DFT results

NiCu2Al (I4/mmm)
functional: DFT-r2SCAN
formation enthalpy: -0.26 eV/atom

Sc2HfS4 (Cmmm)
functional: rVV10
density of states within about 0.2 eV of the Fermi energy: 0.450 states/eV per atom